r²SCAN run on amorphous 1:4:1 indium-gallium-zinc oxide, Ga atom (bonded to 4 O; 3.45 Å from the defect) at an O vacancy (charge +2; the missing O was bonded to 2 Ga and 1 Zn; nearest metals Ga at 2.3 Å, Zn at 2.4 Å, Ga at 2.6 Å, Ga at 3.5 Å and Ga at 3.6 Å) (remark: not checked against measurements; a learned potential made the glass; without the cell's charged background, about 0.2 eV higher per unit of positive charge; with the core hole its sign may differ) finished: initial-state Ga 1s core-level shift (CLS) from the mean Ga binding energy in the defect-free film = 0.00 eV, initial-state Ga 1s core-level binding energy shift relative to the same atom in the defect-free structure = 0.09 eV